r2SCAN with independent particles and HSE06's gap, at long wavelengths predicts that Cd3Te2S (Cc) has an IPA birefringence Δn(0) in the static limit of 0.002 and a static refractive index in the independent-particle approximation of 2.58.
r2SCAN with independent particles and HSE06's gap, at long wavelengths gives wurtzite gallium nitride (P6₃mc) an IPA birefringence Δn(0) in the static limit of 0.024 and a static refractive index in the independent-particle approximation of 2.22. In experiments on it, the refractive index is 2.33 (hexagonal, at 1240 nm, at 1 eV).